Calculations on orthorhombic SbSBr (Pnma) with PBE+D3(BJ) yield a theoretical largest eigenvalue gap in the neighborhood of the Fermi level of 1.645 eV and a theoretical energy gap between occupied and unoccupied states of 1.645 eV. Experimentally, it has a band gap of 2.2 eV (single crystal, photoconductivity spectrum).
With DFT (LDA), we obtain for a neutral W vacancy (site 1 of 2) in W3MoS8 (Imm2) (24-atom cell) (remark: doubtful: the moment doesn't fit the electron count, so bands are partly filled on this k-mesh) a total spin magnetic moment of the cell of 0.860 Bohr magnetons and a maximum site-projected spin moment of 0.173 Bohr magnetons.